Simulation summary

r2SCAN + spin-orbit coupling run on CrBr2F2 (space group Cmmm) finished: orbital magnetic moment of chromium with spins along [0.01 1 0] = -0.030 μB, orbital magnetic moment of bromine with spins along [0.01 1 0] = 0.020 μB
r2SCAN with HSE06 band edges run on TbSF (space group P4/nmm), substitutional nitrogen impurity at the sulfur site, at the allowed chemical potentials that minimize its formation energy finished: energy of formation for net charge +2 with the electron chemical potential at the VBM = 1.18 eV
r2SCAN run on KGaP4O12 (space group C2/m), at 300 K finished: median group velocity vg of the heat carriers in the most thermally resistive direction = 1.3 km/s, τ_median of heat carriers along the axis of smallest κ = 2.4 ps
r2SCAN run on BaYAuS3 (space group Cmcm) finished: η of the EFG at Ba = 0.16
r2SCAN run on Nb2Ir2GaBi (space group I-42d) finished: magnitude of the Ir quadrupole coupling constant = 333 MHz, highest nuclear quadrupole resonance frequency of iridium = 182 MHz
r2SCAN+rVV10 with HSE06 band edges run on rhombohedral TlErS2(0001)/monoclinic Bi2In4S9(101) heterojunction (remark: 4f levels left out; this method missed its lab check) finished: CBO (TlErS2 relative to Bi2In4S9) = 0.88 eV
r2SCAN+rVV10 run on MgCd4S5 (space group I-4) finished: rms vibrational amplitude of magnesium in the c direction at 298 K = 0.121 Å, root mean square atomic displacement (Mg, ⊥ c, 298 K) = 0.120 Å, rms vibrational amplitude of cadmium in the c direction at 298 K = 0.134 Å, root mean square atomic displacement (Cd, ⊥ c, 298 K) = 0.133 Å, rms vibrational amplitude of sulfur in the c direction at 298 K = 0.118 Å, root mean square atomic displacement (S, ⊥ c, 298 K) = 0.117 Å
r2SCAN with HSE06 band edges run on C49-TiSi2/In2AsP(110) contact (remark: this method failed a lab check: a barrier's change between two contacts on one III–V crystal; this method failed a lab check: a barrier's change between two nitrides or other such compounds on Si or Ge) finished: Schottky barrier height for electrons = 0.00 eV, Schottky barrier height for holes = 0.75 eV
r2SCAN+rVV10 with HSE06 band edges run on Au(110) contact to ML Bi2Se3 (remark: this method failed a lab check: a barrier's change between two contacts, against spectra) finished: Schottky barrier height for electrons = -0.895 eV
r2SCAN with HSE06 band edges run on Sc6WO12 (space group R-3), tungsten vacancy, at the allowed chemical potentials that minimize its formation energy finished: energy of formation for net charge +4 with the electron chemical potential at the VBM = 2.14 eV, energy of formation for net charge +3 with the electron chemical potential at the VBM = 3.47 eV, energy of formation for net charge +1 with the electron chemical potential at the VBM = 6.95 eV, energy of formation for net charge 0 with the electron chemical potential at the VBM = 8.69 eV, energy of formation for net charge -1 with the electron chemical potential at the VBM = 10.33 eV, energy of formation for net charge -2 with the electron chemical potential at the VBM = 12.37 eV
r2SCAN run on Mg11Ir4In9 (space group Cmmm) finished: principal EFG component Vzz at the Ir site = -3.44 ×10²¹ V/m², η of the EFG at Ir = 0.15, magnitude of the Ir quadrupole coupling constant = 67.9 MHz, highest nuclear quadrupole resonance frequency of iridium = 34.1 MHz
r2SCAN run on Li4Pu3TiS8 (space group C2/m) finished: Ti local moment = 0.88 μB
PBEsol, Reuss's bound at 300 K, on the crystal relaxed again in that run on body-centered cubic Rb finished: bulk modulus K = 2 GPa; vs experimental value: bulk modulus 2.5 GPa (bcc)
HSE06 run on melt-quenched amorphous Al50N50 (at.%), substitutional copper impurity at the aluminum site, averaged over sites (remark: this method failed its lab check in oxides; a learned potential made the glass) finished: (−1/−2) charge transition level above the VBM = 2.40 eV, (−1/−2) charge transition level below the CBM = 1.12 eV
r2SCAN with HSE06 band edges run on BaAl(BO3)F2 (space group P-62c), substitutional vanadium impurity at the aluminum site finished: ZPL energy for electron capture by the +1 charge state = 4.79 eV, relaxation energy for electron capture in charge state +1 = 1.30 eV, mean phonon energy Eph for capture of an electron by the +1 charge state = 96 meV, lower bound on the Huang–Rhys factor S for electron capture in charge state +1 = 13.6, classical energy barrier to non-radiative electron capture by the defect in charge state +1 = 2.33 eV, PL peak position for radiative electron capture by the +1 charge state = 3.49 eV
r2SCAN run on Ni4Au2Ge7 (space group C2/m) finished: principal EFG component Vzz at the Au site = -22.9 ×10²¹ V/m², η of the EFG at Au = 0.90, magnitude of the Au quadrupole coupling constant = 302 MHz, highest nuclear quadrupole resonance frequency of gold = 170 MHz
HSE06 run on rhombohedral perovskite LaAlO3, substitutional strontium impurity at the lanthanum site neighboring a substitutional strontium impurity at the lanthanum site (remark: the host may rearrange around Sr_La–Sr_La(+2)) finished: complex binding energy (Sr_La^{+1} + Sr_La^{+1} → (Sr_La–Sr_La)^{+2}, energy cost of separating the pair) = 0.20 eV
r2SCAN+rVV10 run on HgSnCl4 (space group C2/c) finished: principal EFG component Vzz at the Hg site = -50.7 ×10²¹ V/m², η of the EFG at Hg = 0.11, magnitude of the Hg quadrupole coupling constant = 474 MHz, highest nuclear quadrupole resonance frequency of mercury = 238 MHz
HSE06 run on SrV7O12 (space group C2/m) finished: computed energy gap = 0.8 eV
r2SCAN+rVV10 run on BiTeBr/phosphorene vdW heterojunction (remark: unreliable, as it has next to no gap) finished: interface dipole potential step = -0.009 eV
r2SCAN+U run on K2Cu2IrO6 (space group R-3m) finished: principal EFG component Vzz at the Ir site = -19.2 ×10²¹ V/m², η of the EFG at Ir = 0.00, magnitude of the Ir quadrupole coupling constant = 378 MHz, highest nuclear quadrupole resonance frequency of iridium = 189 MHz
r2SCAN run on LaIrSi (space group P4/nmm), 193Ir Mössbauer spectroscopy finished: Ir Mössbauer ΔEQ = -2.44 mm/s, principal EFG component Vzz at the Ir site = -15.8 ×10²¹ V/m², η of the EFG at Ir = 0.00
r2SCAN run on Y2Au6Al (space group P-3m1) finished: principal EFG component Vzz at the Au site = -4.95 ×10²¹ V/m², η of the EFG at Au = 0.83, magnitude of the Au quadrupole coupling constant = 65.5 MHz, highest nuclear quadrupole resonance frequency of gold = 36.3 MHz
r2SCAN run on CaNbO4 (space group P-1) finished: electron-polaron mass m_pol = 8.3 mₑ
r2SCAN+U+rVV10 run on K2Co(CO3)2·4H2O (space group P21/c), at 300 K finished: lattice thermal conductivity along the a axis = 1.1 W m-1 K-1
r2SCAN run on Mg3Ir2In3 (space group P-62m) finished: magnitude of the Ir quadrupole coupling constant = 79.6 MHz, highest nuclear quadrupole resonance frequency of iridium = 39.8 MHz
r2SCAN + spin-orbit coupling run on Mn4CrS8 (space group R-3m) finished: Cr orbital moment for magnetization along the c axis = -0.019 μB, m_orb(Cr) for M ∥ a = -0.017 μB
r2SCAN+rVV10 shifted to the HSE06 gap run on Na2Tl2Se3 (space group C2/m) finished: refractive index at a wavelength of 589 nm = 2.10
r2SCAN+rVV10 run on C36H36N2Si2 (space group P-1) finished: avg. Bader charge (H) = 0.04 e
r2SCAN with HSE06 band edges run on rhombohedral BaTiO3 (space group R3m), substitutional lanthanum impurity at the barium site, at the allowed chemical potentials that minimize its formation energy (remark: further charges may be stable) finished: energy of formation for net charge +1 with the electron chemical potential at the VBM = -3.38 eV
r2SCAN + spin-orbit coupling run on Ni3VSeS3 (space group R3m) finished: Se orbital moment for magnetization along the c axis = 0.004 μB, m_orb(Se) for M ∥ a = 0.002 μB
r2SCAN with HSE06 band edges run on Ba4Hf3O10 (space group I4/mmm), interstitial O, in the growth that favours it most finished: energy of formation for net charge +2 with the electron chemical potential at the VBM = 1.37 eV, energy of formation for net charge 0 with the electron chemical potential at the VBM = 1.47 eV